Calculated properties

crystal	space group	theory	remark	result
CsRb2LaI6	R3	r²SCAN+rVV10	-	average QTAIM charge of Cs 0.83 e; average QTAIM charge of Rb 0.84 e; average QTAIM charge of La 1.91 e; average QTAIM charge of I -0.74 e
Sc4RhCu2Al	R-3m	r2SCAN	metallic, and in good metals electrons carry most of the heat	Pugh's ductility index (B/G) 2.30; longitudinal acoustic velocity 5.56 km/s; transverse acoustic velocity 2.92 km/s; average sound velocity 3.26 km/s; TD 374 K; minimum lattice contribution to the thermal conductivity 0.94 W/m·K
CrTiSbO6	P42nm	r²SCAN+U	-	mean Bader atomic volume of chromium 7.7 Å3; mean Bader atomic volume of titanium 6.8 Å3; mean Bader atomic volume of antimony 8.8 Å3; mean Bader atomic volume of oxygen 12.2 Å3
MgZrRuIr	F-43m	r2SCAN	-	G-modulus 80.8 GPa; Young's modulus (Y) 211 GPa; lateral contraction ratio ν 0.30; density 10.5 g/cm³; bulk modulus under hydrostatic loading 178 GPa; universal anisotropy 0.00
RbCdFe2Cl8	C2/m	r²SCAN+U+rVV10	-	average QTAIM charge of Rb 0.89 e; average QTAIM charge of Cd 1.24 e; average QTAIM charge of Fe 1.50 e; average QTAIM charge of Cl -0.64 e
ScHf3Zr3	P63/m	r2SCAN	-	average QTAIM charge of Sc 1.18 e; average QTAIM charge of Hf -0.42 e; average QTAIM charge of Zr 0.03 e
Rb2K2V2O7	C2/m	r2SCAN	-	O 2p electron count per atom (filled states) 4.9; normalized first moment of the occupied O 2p projected density of states about the VBM -1.58 eV
TbNi2Si2	I4/mmm	r2SCAN	-	CIE 1976 lightness 69; a* 9; CIELAB b* (+ yellow, − blue) 2; CIELAB chroma C* 10